First-principles data

orthorhombic Pd2Pt6Si (palladium platinum silicide) (space group No. 71), -1.5% uniaxial strain along [010]
functional: PET-MAD-S 1.6 (machine-learned potential)
E_strained − E_unstrained: 1.389 meV/atom
longitudinal stress in uniaxial tension (+) or compression (−): -2.124 GPa

Ta11W (space group Cmmm), +4.5% biaxial strain in the (001) plane
functional: EAM (force field)
E_strained − E_unstrained: 53.19 meV/atom
average in-plane stress (σxx + σyy)/2 (tensile > 0): 10.56 GPa

cubic MnCo intermetallic (space group No. 221), +4.5% uniaxial strain along [001]
functional: MACE-MPA-0 (machine-learned potential)
E_strained − E_unstrained: 11.13 meV/atom
longitudinal stress in uniaxial tension (+) or compression (−): 6.146 GPa

Mn2MoN (space group R3m), +1% biaxial strain in the (11-20) plane
functional: r2SCAN
remark: doubtful
E_strained − E_unstrained: 2.362 meV/atom
average in-plane stress (σxx + σyy)/2 (tensile > 0): 3.255 GPa

HgGaBr4 (space group P-1), +3% biaxial strain in the (001) plane
functional: r2SCAN+D3(BJ)
E_strained − E_unstrained: 2.952 meV/atom
average in-plane stress (σxx + σyy)/2 (tensile > 0): 0.507 GPa

H4Hg2N2BrCl (space group Pmm2), +2.4% biaxial strain in the (001) plane, other dimensions held
functional: PET-OMAD-S (machine-learned potential)
E_strained − E_unstrained: 4.035 meV/atom
average in-plane stress (σxx + σyy)/2 (tensile > 0): 1.645 GPa

rhombohedral Zn2Ga3AlO8 (zinc gallium aluminum oxide) (space group No. 166), +5.4% shear strain between [1-100] and [0001]
functional: PBEsol
E_strained − E_unstrained: 7.278 meV/atom
stress in shear: 4.248 GPa

hexagonal CaSb (calcium antimonide) (space group No. 194), +4.5% biaxial strain in the (0001) plane
functional: LAK
remark: doubtful: the k-mesh, or the interpolation on it, may be too coarse
E_strained − E_unstrained: 29.97 meV/atom
average in-plane stress (σxx + σyy)/2 (tensile > 0): 3.098 GPa

tetragonal Ga2Te5 (gallium telluride) (space group No. 87), +3.38% shear strain between [001] and [100]
functional: PBEsol
E_strained − E_unstrained: 1.929 meV/atom
stress in shear: 0.612 GPa

tetragonal AgAlSe2 (silver aluminum selenide) (space group No. 115), -3% biaxial strain in the (001) plane
functional: PET-MAD-S 1.6 (machine-learned potential)
E_strained − E_unstrained: 10.07 meV/atom
average in-plane stress (σxx + σyy)/2 (tensile > 0): -2.240 GPa

hexagonal SnTi3, -0.75% uniaxial strain along [0001]
functional: PET-MAD-S 1.6 (machine-learned potential)
E_strained − E_unstrained: 0.562 meV/atom
longitudinal stress in uniaxial tension (+) or compression (−): -1.303 GPa

orthorhombic InGaS3 (indium gallium sulfide) (space group No. 36), +2.4% biaxial strain in the (010) plane
functional: SevenNet-l3i5+D3(BJ) (machine-learned potential)
E_strained − E_unstrained: 9.123 meV/atom
average in-plane stress (σxx + σyy)/2 (tensile > 0): 2.691 GPa

TaP (space group I41md), -1% uniaxial strain along [001]
functional: PBEsol
E_strained − E_unstrained: 1.274 meV/atom
longitudinal stress in uniaxial tension (+) or compression (−): -2.483 GPa

cubic MgCdGe (magnesium cadmium germanide) (space group No. 216), +2.25% uniaxial strain along [111], other dimensions held
functional: LDA
E_strained − E_unstrained: 2.616 meV/atom
longitudinal stress in uniaxial tension (+) or compression (−): 1.695 GPa

cubic MnTiF6 (manganese titanium fluoride) (space group No. 225), -1% biaxial strain in the (111) plane
functional: PET-OMat-S (machine-learned potential)
E_strained − E_unstrained: 0.475 meV/atom
average in-plane stress (σxx + σyy)/2 (tensile > 0): -0.658 GPa

rock salt PbTe, +1.2% shear strain between [110] and [001]
functional: r2SCAN
E_strained − E_unstrained: 0.241 meV/atom
stress in shear: 0.185 GPa

tetragonal Zr2N2O (space group No. 139), +1% biaxial strain in the (100) plane
functional: SCAN+rVV10
E_strained − E_unstrained: 1.917 meV/atom
average in-plane stress (σxx + σyy)/2 (tensile > 0): 1.833 GPa

orthorhombic AlNbO4 (aluminum niobium oxide) (space group No. 18), -0.5% biaxial strain in the (100) plane
functional: SevenNet-l3i5 (machine-learned potential)
E_strained − E_unstrained: 0.493 meV/atom
average in-plane stress (σxx + σyy)/2 (tensile > 0): -1.501 GPa

orthorhombic ordered Hf0.5Zr0.5Se5 (space group No. 38), -2.4% biaxial strain in the (001) plane
functional: r2SCAN+D3(BJ)
E_strained − E_unstrained: 12.62 meV/atom
average in-plane stress (σxx + σyy)/2 (tensile > 0): -3.376 GPa

orthorhombic ZrMnPt2 intermetallic (space group No. 47), +1% biaxial strain in the (001) plane, other dimensions held
functional: PET-OMat-S (machine-learned potential)
remark: not the ground state
E_strained − E_unstrained: 2.594 meV/atom
average in-plane stress (σxx + σyy)/2 (tensile > 0): 2.589 GPa

tetragonal MnIrPt6 intermetallic (space group No. 139), +1.2% biaxial strain in the (001) plane
functional: PET-OMat-S (machine-learned potential)
E_strained − E_unstrained: 3.069 meV/atom
average in-plane stress (σxx + σyy)/2 (tensile > 0): 2.614 GPa

Ni3ZnO7 (space group R-3), -1% biaxial strain in the (0001) plane
functional: r2SCAN
E_strained − E_unstrained: 2.442 meV/atom
average in-plane stress (σxx + σyy)/2 (tensile > 0): -3.713 GPa

triclinic C14H14N4O4 (space group No. 2), -1.5% biaxial strain in the (001) plane
functional: rVV10
E_strained − E_unstrained: 0.261 meV/atom
average in-plane stress (σxx + σyy)/2 (tensile > 0): -0.286 GPa

monoclinic Ge2Sn3C3 (space group No. 6), +0.75% uniaxial strain along [100]
functional: PET-OMAD-S (machine-learned potential)
E_strained − E_unstrained: 0.321 meV/atom
longitudinal stress in uniaxial tension (+) or compression (−): 0.768 GPa